Calculated properties

r²SCAN+U run on MnCoTeO6 (space group P4_2nm) finished: maximum local magnetic moment = 2.81 Bohr magnetons, saturation magnetization = 0.75 T, energy of the lowest non-ferromagnetic order relative to the ferromagnetic state = 15.7 meV per magnetic atom
DFT-r2SCAN run on MgFeRh2 (space group Fm-3m) finished: maximum local magnetic moment = 3.42 Bohr magnetons, saturation magnetization = 0.92 T, abs((N_↑ − N_↓)/(N_↑ + N_↓)) at EF = 3 %, energy of the lowest non-ferromagnetic order relative to the ferromagnetic state = 193 meV per magnetic atom